First-principles data

Hf2ZrN (C2221) by r²SCAN -> net magnetic moment μ 0.0 μ_B/atom
monoclinic Na$_{4}$SnGe$_{2}$S$_{6}$ (C2) by HSE -> net magnetic moment μ 0.0 μ_B/atom